First-principles data

a free-standing (001) film of 3 cation layers cut from polar orthorhombic (Pca21) HfO2 (polar axis c, bare) was studied in r2SCAN+rVV10 (remark: not checked against measurements; includes the effect of the field from its faces' net charge; it may have no barrier to the lower form; only metastable), where its excess energy per surface area (mean of both faces, relative to the crystal) equals 2.694 J/m², its energy relative to the bulk monoclinic (P21/c) phase equals 1513.2 meV per cation and its energy above the lowest structure found for this film equals 290 meV per cation.

Within one-shot HSE06 on r2SCAN+rVV10 orbitals and geometries, an unsupported 5-cation-layer (111) slab cleaved from ferroelectric o-Hf₀.₅Zr₀.₅O₂ (Pca21) (c as the polar axis, Hf layers alternating with Zr layers, each surface carrying 1 adsorbed NH₃ per 45 Å²) (remark: not checked against measurements; includes the effect of the field from its faces' net charge) is found to have an excess energy per surface area (mean of both faces, relative to the crystal and free NH3 at 0 K) of 0.874 J/m², an energy relative to the bulk monoclinic (P21/c) phase and free NH3 at 0 K of 313.7 meV per cation and an energy change from the bare film (per NH3 taken up, negative if favorable) of -1.193 eV.

a freestanding AlN thin film with (0001) orientation and 6 cation layers derived from the wurtzite structure (P63mc) (2 by 2 cell, the positive face taking up 4 Cl⁻ and the negative face the same number of H⁺ for every 33 Å²) was studied in r2SCAN+rVV10 (remark: not checked against measurements; unsure, as the film's gap is nearly or fully closed in r2SCAN+rVV10; includes the effect of the field from its faces' net charge), where its excess energy per surface area (mean of both faces, relative to the crystal and free HCl at 0 K) equals 0.555 J/m², its energy relative to the bulk wurtzite (P63mc) phase and free HCl at 0 K equals 96.1 meV per cation and its energy change from the bare film (per pair of charges put on the faces, taking up HCl, negative if favorable) equals -3.586 eV.

a free-standing (101) film of 3 cation layers cut from tetragonal (P42/nmc) ZrO2 (indexed on a 3.6 × 3.6 × 5.2 Å cell, in-plane lattice relaxed, with areas as cut, bare) was studied in LDA on r2SCAN+rVV10 geometries (remark: not checked against measurements; the film left that phase as it relaxed, and what it became depends on the search), where its excess energy per surface area (mean of both faces, relative to the crystal) equals 1.047 J/m², its energy relative to the bulk monoclinic (P21/c) phase equals 549.8 meV per cation and its magnitude of the difference between its faces' vacuum levels equals 0.00 eV.

a freestanding ZnO thin film with (0001) orientation and 2 cation layers derived from the wurtzite structure (P63mc) (2×2 cell, with 1 × (O²⁻ added on the positive face and O²⁻ taken off on the negative face) per 36 Å² cell, faces named by its polarization as cut) was studied in one-shot HSE06 on r2SCAN+rVV10 orbitals and geometries (remark: not checked against measurements; the film left that phase as it relaxed, and what it became depends on the search; the phase may yet survive in DFT), where its excess energy per surface area (mean of both faces, relative to the crystal) equals 0.651 J/m² and its energy relative to the bulk wurtzite (P63mc) phase equals 367.2 meV per cation.